{"compound": "reduced-density amorphous InGaZnO4 (ρ = 4.75 g cm⁻³)", "system": "In atom (bonded to 6 O at 2.08 to 2.39 Å), no defects, quench #2", "method": "HSE06 on r²SCAN geometries", "remark": "such values missed their lab check, which had only other elements; a learned potential made the glass; the sign means little, as η is near 1", "indium-115 quadrupolar coupling C_Q [MHz]": 311}
{"compound": "a-In–Ga–Zn–O with cation ratio In:Ga:Zn = 5:1:3", "system": "In atom (with a share of the trapped electrons; neighbours O at 2.07, 2.18, 2.29 and 2.46 Å; nearest metal In at 2.87 Å; 3.53 Å from the defect) at interstitial H (charge -1; as a hydroxyl; nearest metals Zn at 2.6 Å, In at 2.8 Å, In at 2.9 Å, In at 3.1 Å and In at 3.1 Å)", "method": "HSE06 on r²SCAN geometries", "remark": "such values missed their lab check, which had only other elements; a learned potential made the glass; metals trap two of the electrons, and in HSE06 such forms are almost never as stable as charge +1; includes a lasting rearrangement of the glass", "indium-115 quadrupolar coupling C_Q [MHz]": 284, "asymmetry parameter η of the electric field gradient tensor": 0.69}
{"compound": "a-In–Ga–Zn–O with cation ratio In:Ga:Zn = 1:2:1", "system": "In atom (bonded to 6 O; 3.02 Å from the defect) at interstitial H (charge -1; as a hydroxyl; nearest metals Ga at 2.4 Å, In at 2.5 Å, Ga at 2.8 Å, Ga at 2.9 Å and In at 3.0 Å)", "method": "LAK on r²SCAN geometries", "remark": "such values missed their lab check, which had only other elements; a learned potential made the glass; it may ionize in a larger cell; metals trap two of the electrons, and in HSE06 such forms are almost never as stable as charge +1; includes a lasting rearrangement of the glass", "indium-115 quadrupolar coupling C_Q [MHz]": 224}
{"compound": "a-In–Ga–Zn–O with cation ratio In:Ga:Zn = 3:1:1", "system": "In atom (with a share of the trapped electrons; neighbours O at 2.12, 2.17, 2.19, 2.36 and 2.41 Å; nearest metal In at 3.04 Å; 3.37 Å from the defect) at interstitial H (charge -1; as a hydroxyl; nearest metals In at 2.5 Å, In at 2.6 Å, In at 2.7 Å, Zn at 2.8 Å and In at 2.8 Å)", "method": "LAK on r²SCAN geometries", "remark": "such values missed their lab check, which had only other elements; a learned potential made the glass; metals trap two of the electrons, and in HSE06 such forms are almost never as stable as charge +1; includes a lasting rearrangement of the glass", "indium-115 quadrupolar coupling C_Q [MHz]": -209, "asymmetry parameter η of the electric field gradient tensor": 0.34}
{"compound": "amorphous In-Ga-Zn oxide (In:Ga:Zn = 2:1:1)", "system": "In atom (bonded to 6 O; 3.13 Å from the defect) at interstitial H (charge -1; as a hydroxyl; nearest metals In at 2.8 Å, In at 2.8 Å, In at 2.9 Å, In at 3.0 Å and In at 3.1 Å)", "method": "r2SCAN", "remark": "such values missed their lab check, which had only other elements; a learned potential made the glass; it may ionize in a larger cell; metals trap two of the electrons, and in HSE06 such forms are almost never as stable as charge +1; includes a lasting rearrangement of the glass", "indium-115 quadrupolar coupling C_Q [MHz]": -191, "asymmetry parameter η of the electric field gradient tensor": 0.45}
{"compound": "a-In–Ga–Zn–O with cation ratio In:Ga:Zn = 4:2:3", "system": "In atom (bonded to 5 O at 2.05 to 2.22 Å), no defects, quench #3", "method": "r²SCAN with semicore states", "remark": "such values missed their lab check, which had only other elements; a learned potential made the glass", "indium-115 quadrupolar coupling C_Q [MHz]": 239}
{"compound": "a-In–Ga–Zn–O with cation ratio In:Ga:Zn = 4:1:1", "system": "In atom (with a share of the trapped electrons; neighbours O at 2.13, 2.14, 2.18 and 2.49 Å; nearest metal In at 2.82 Å; 5.17 Å from the defect) at interstitial H (charge -1; as a hydroxyl; nearest metals In at 2.4 Å, Zn at 2.5 Å, In at 2.5 Å, In at 2.8 Å and In at 2.9 Å)", "method": "LAK on r²SCAN geometries", "remark": "such values missed their lab check, which had only other elements; a learned potential made the glass; metals trap two of the electrons, and in HSE06 such forms are almost never as stable as charge +1; includes a lasting rearrangement of the glass; the sign means little, as η is near 1", "indium-115 quadrupolar coupling C_Q [MHz]": -221, "asymmetry parameter η of the electric field gradient tensor": 0.89}
{"compound": "a-In–Ga–Zn–O with cation ratio In:Ga:Zn = 2:2:1", "system": "In atom (bonded to 6 O at 2.15 to 2.48 Å), no defects, quench #7", "method": "HSE06 on r²SCAN geometries", "remark": "such values missed their lab check, which had only other elements; a learned potential made the glass; the sign means little, as η is near 1", "indium-115 quadrupolar coupling C_Q [MHz]": -187}
{"compound": "a-In–Ga–Zn–O with cation ratio In:Ga:Zn = 1:4:1", "system": "In atom (bonded to 5 O and 1 H; to 6 O without the defect; 1.99 Å from the defect) at interstitial H (charge -1; as H on metal; nearest metals In at 1.9 Å, In at 2.0 Å, Zn at 2.8 Å, In at 2.9 Å and Ga at 3.2 Å)", "method": "r2SCAN", "remark": "such values missed their lab check, which had only other elements; a learned potential made the glass; usually not the lowest form at this charge", "indium-115 quadrupolar coupling C_Q [MHz]": 177, "asymmetry parameter η of the electric field gradient tensor": 0.47}
{"compound": "a-In–Ga–Zn–O with cation ratio In:Ga:Zn = 3:1:2", "system": "In atom (bonded to 6 O at 2.14 to 2.25 Å), no defects, quench #3", "method": "r2SCAN", "remark": "such values missed their lab check, which had only other elements; a learned potential made the glass", "indium-115 quadrupolar coupling C_Q [MHz]": 168, "asymmetry parameter η of the electric field gradient tensor": 0.28}
{"compound": "a-In–Ga–Zn–O with cation ratio In:Ga:Zn = 5:1:6", "system": "In atom (neighbours O at 2.05, 2.13, 2.14, 2.18 and 2.19 Å; nearest metal Ga at 3.05 Å; 3.72 Å from the defect) at interstitial H (charge +1; as a hydroxyl; nearest metals Zn at 2.4 Å, Zn at 2.4 Å, In at 2.5 Å, Zn at 2.8 Å and In at 2.9 Å)", "method": "LAK on r²SCAN geometries", "remark": "such values missed their lab check, which had only other elements; a learned potential made the glass", "indium-115 quadrupolar coupling C_Q [MHz]": -124, "asymmetry parameter η of the electric field gradient tensor": 0.43}
{"compound": "amorphous In-Ga-Zn oxide (In:Ga:Zn = 1:1:4)", "system": "In atom (bonded to 5 O; 2.57 Å from the defect) at interstitial H (charge +1; as a hydroxyl; nearest metals Zn at 2.5 Å, In at 2.6 Å, Ga at 2.7 Å, In at 2.8 Å and Zn at 2.9 Å)", "method": "LAK on r²SCAN geometries", "remark": "such values missed their lab check, which had only other elements; a learned potential made the glass", "indium-115 quadrupolar coupling C_Q [MHz]": -237}